{"formula": "SiSbTe3", "sg": "R-3", "xc": "optPBE-vdW", "lowest optical phonon at the zone centre (negative if imaginary) [cm⁻¹]": 36.19}
{"formula": "MgHgS2", "sg": "Pna21", "case": "(100) surface, 3.5 Å film", "xc": "HSE06", "surface energy [J/m2]": 0.27}
{"formula": "SrGeP2O8", "sg": "C2/c", "case": "Si substituting for P, 1 in 8", "xc": "DD-RSH-CAM", "remark": "doubtful", "calculated widest gap near the Fermi level [eV]": 5.617}
{"formula": "Hf2Cu2Ga", "sg": "P4/mbm", "xc": "HSE06", "calculated band gap [eV]": 0.00}
{"formula": "MoReS4", "sg": "Pm", "case": "2D slab, 1L nanosheet", "xc": "optPBE-vdW", "calculated smallest direct gap [eV]": 0.610}
{"formula": "MoNi3", "sg": "P63/mmc", "xc": "HSE06", "density of states within about 0.4 eV of the Fermi level [states/eV per atom]": 0.663}
{"formula": "Y3InO", "sg": "P63/mmc", "xc": "OFR2", "density of states within about 0.4 eV of the Fermi level [states/eV per atom]": 0.831}
{"formula": "Mg3Au12In", "sg": "P4/mmm", "xc": "r2SCAN", "lattice constant a [Å]": 4.095, "lattice constant c [Å]": 16.77}